Simulation summary

When CoCu5Sn6 (P-3m1, trigonal) (+2% [1-100] uniaxial strain, lateral dimensions fixed) is calculated with PBEsol, the DOS near E_F (about ±0.4 eV) is 0.449 states/eV per atom, the strain energy per atom is 3.557 meV/atom and the σ (uniaxial, tension positive) is 2.797 GPa.